{"compound": "SmBi2O4Br", "space_group": "P4/mmm", "system": "Ca on Sm's site", "method": "r²SCAN, against HSE06's band edges", "remark": "4f levels left out", "acceptor level position above E_v [eV]": 0.31, "energy separation between the deepest defect level and the nearest band edge [eV]": 0.31}